DFT results

crystal & space group & method & result \\
\hline
Ca2Cr2O5 & Ima2 & DFT (r2SCAN) & density 4.00 g/cm³; cohesive energy 5.51 eV/atom \\
LuGd$_{3}$S$_{6}$ & Pmma, #51 & r2SCAN+rVV10 & density 6.16 g/cm³; energy above competing phases 22 meV/atom; cohesive energy 5.95 eV/atom \\
Li$_{3}$Zn$_{2}$B$_{3}$O$_{8}$ & Amm2, #38 & DFT (r2SCAN) & density 3.44 g/cm³; energy above competing phases 58 meV/atom; cohesive energy 5.33 eV/atom \\
K$_{2}$CsAs & P4/mmm, #123 & DFT (PBE) & density 1.54 g/cm³; energy above competing phases 102 meV/atom; cohesive energy 1.56 eV/atom; states at Fermi level 0.41 per eV per atom \\
V$_{3}$BaSb$_{5}$ & Cmmm, #65 & DFT (r2SCAN) & density 6.31 g/cm³; cohesive energy 3.61 eV/atom; states at Fermi level 0.32 per eV per atom \\
MoGaFe$_{2}$O$_{6}$ & R3, #146 & r2SCAN+U & density 5.89 g/cm³ \\
Cs6V2Br5F7 & P4/mmm & r2SCAN+U & density 4.45 g/cm³; energy above competing phases 34 meV/atom \\
BiHgBaF & P4/nmm, #129 & DFT (r2SCAN) & density 8.73 g/cm³; energy above competing phases 49 meV/atom; cohesive energy 3.24 eV/atom; states at Fermi level 0.16 per eV per atom \\
BiSbO3 & R3m & DFT (PBE) & density 6.64 g/cm³; energy above competing phases 27 meV/atom; cohesive energy 4.13 eV/atom \\
iron(IV) fluoride (FeF$_{4}$) & Fdd2, #43 & r2SCAN+U & density 3.64 g/cm³; energy above competing phases 37 meV/atom \\
rubidium hexafluorohafnate(IV) (Rb$_{2}$HfF$_{6}$) & P$\bar{3}$m1, #164 & r2SCAN+rVV10 & density 5.17 g/cm³; energy above competing phases 6 meV/atom; cohesive energy 5.26 eV/atom \\
Fe$_{2}$Cs$_{3}$Cl$_{7}$F$_{2}$ & C2, #5 & r2SCAN+U+rVV10 & density 3.52 g/cm³ \\